With PBEsol+D3(BJ), we obtain for an isolated sheet of Ga3InSSe3 [Pm, #6] (number of layers: 1) a VBM depth below vacuum of 5.95 eV.
Calculations on an isolated sheet of HfPtSe3Te [Cm, #8] (number of layers: 1) with DFT (r2SCAN) (remark: doubtful) yield a VBM depth below vacuum of 4.70 eV.
Calculations on the As4GaIn3(11-20) surface [P3m1, #156] (8.4 Å thick film) with rev-vdW-DF2 yield a VBM depth below vacuum of 5.22 eV.
With mBEEF, we obtain for an isolated sheet of Hf3S5Te [P31m, #157] (2-layer stack) (remark: doubtful) a VBM depth below vacuum of 6.31 eV.
Calculations on the alpha-quartz GeO2(10-11) surface [P3_121, #152] (6.9 Å thick film) with hybrid DFT (HSE06) yield a VBM depth below vacuum of 8.83 eV.
With DFT (PBEsol), we obtain for the F6OSn4(0 0 1) surface [P2_12_12_1, #19] (8.0 Å thick film) a VBM depth below vacuum of 5.84 eV.
Calculations on an isolated sheet of GeP [P-3m1, #164] (number of layers: 1) with TASK yield a VBM depth below vacuum of 5.98 eV.
Calculations on the (100) surface of Ba2Bi [I4/mmm] (5.2 Å film) with DFT (LDA) yield a VBM depth below vacuum of 0.22 eV.